Task: estimate the HSE06 ΔSCF result for a Hf atom (bonded to 6 O at 2.04 to 2.28 Å; 0.9 Å into the orthorhombic HfO2 from the interface) in a stack of orthorhombic HfO2(100) on amorphous SiO2 (remark: atoms' shifts narrowly missed their lab check; one small model of the interface; the frozen core made Hf's shifts 21% too large in test molecules).
Answer: core-level Hf 4f binding-energy shift (relative to the mean line inside the orthorhombic HfO2) 0.53 eV

Q: What does HSE06 ΔSCF give for a Hf atom (bonded to 7 O at 2.04 to 2.38 Å; 2.9 Å from the defect's centre; 3.2 Å into the amorphous HfO2 from the interface) at an O vacancy (charge +2; 1.7 Å into the amorphous HfO2 from the interface) in a stack of a-HfO₂-coated a-Al₂O₃ (remark: atoms' shifts narrowly missed their lab check; one small model of the interface; includes a wider rearrangement of the stack; the frozen core made Hf's shifts 21% too large in test molecules)?
A: The core-level Hf 4f binding-energy shift (relative to the mean line inside the amorphous HfO2 without the defect) is 0.67 eV.

Task: estimate the PBEsol ΔSCF on r²SCAN geometries result for Zr on Hf's site next to interstitial O in monoclinic HfO2 (P21/c) (charge 0, on the O site with 3 Hf at 2.04 to 2.14 Å, atom: Hf with 8 O at 2.05 to 2.43 Å, 2.4 Å from the defect) (remark: such values missed their lab check, which had only other elements; the frozen core may make Hf's shifts 10 to 20% too large).
Answer: core-level Hf 4f binding-energy shift (relative to the perfect crystal) 0.20 eV